Computed values

Crystal	Symmetry	Case	Method	Remark	Result
cubic NpAl₃	Pm3̄m, #221	-	r²SCAN	-	calculated energy gap between occupied and unoccupied states 0.000 eV
CdZnGeO4	Cm	neutral Ge vacancy (6-fold site), 28-atom cell	HSE06	-	calculated energy gap between occupied and unoccupied states 1.154 eV; total magnetization of the cell 4 Bohr magnetons; largest local spin magnetic moment μ_spin 0.833 Bohr magnetons
monoclinic Y₂Sc₅AlN₈	C2/m, #12	C(N) (next to 4 Sc and 2 Y), 1 in 16	SCAN+rVV10	-	calculated energy gap between occupied and unoccupied states 0.198 eV
Rb2CuAuCl2Br4	I4/mmm	Se substituting for Br, 1 in 12	HSE06	-	calculated energy gap between occupied and unoccupied states 1.009 eV; total magnetization of the cell 1 Bohr magnetons; largest local spin magnetic moment μ_spin 0.541 Bohr magnetons
pyrite-type PbO₂	-	Ga(Pb), 1 in 8	LDA	-	calculated energy gap between occupied and unoccupied states 0.000 eV
AgCdGaTe3	Cm	-	PBEsol	-	calculated energy gap between occupied and unoccupied states 0.047 eV
monoclinic Hf₃Pt₂Se₁₀	C2/m, #12	I(Se) (site 5 of 5), 3.33% I	LDA	-	calculated energy gap between occupied and unoccupied states 0.000 eV
trigonal Sn₂WMoS₈	P3m1, #156	S(Sn)× (site 1 of 2), 36-atom cell	rVV10	-	calculated energy gap between occupied and unoccupied states 0.000 eV
CdHg4Te5	Cm	Ga substituting for Hg (site 2 of 2), 1 in 12	r²SCAN	-	calculated energy gap between occupied and unoccupied states 0.000 eV
brownmillerite Ca₂Al₂O₅	-	Pd(Ca), 12.5% Pd	PBEsol	-	calculated energy gap between occupied and unoccupied states 0.419 eV
rhombohedral RuAgBi₂O₆	R3, #146	V(Bi)× (site 2 of 2), 30-atom cell	TPSSh	doubtful: the moment doesn't fit the electron count, so bands are partly filled on this k-mesh	calculated energy gap between occupied and unoccupied states 0.000 eV; total magnetization of the cell 3.5 Bohr magnetons; largest local spin magnetic moment μ_spin 1.707 Bohr magnetons
Cs2NaAuF6	I4/mmm	O substituting for F (6-fold site), 1 in 18	HSE06	-	calculated energy gap between occupied and unoccupied states 2.790 eV; total magnetization of the cell 1 Bohr magnetons; largest local spin magnetic moment μ_spin 0.720 Bohr magnetons